monoclinic Pr2W2O9 (space group P21/c, monoclinic); DFT-r2SCAN; density-of-states mass of conduction electrons: 9.9 mₑ; effective conduction band density of states (300 K): 7.8e+20 cm^-3; splitting between the lowest and second-lowest conduction bands: 0.00 eV; effective mass of a hole (m*_h): 5.6 mₑ; hole density-of-states effective mass: 9.8 mₑ; hole effective density of states (Nv) at 300 K: 7.7e+20 cm^-3
CaSn4Se5 (space group Immm); DFT-HSE06; computed energy gap: 0.29 eV
MnCrTi3(PO4)6 (space group P1); r2SCAN+U; distance to the convex hull: 22 meV per atom; mass density: 3.09 g/cm3
Sr2CrSbO6 (space group P21/c); r2SCAN+U; mass density: 6.03 g/cm3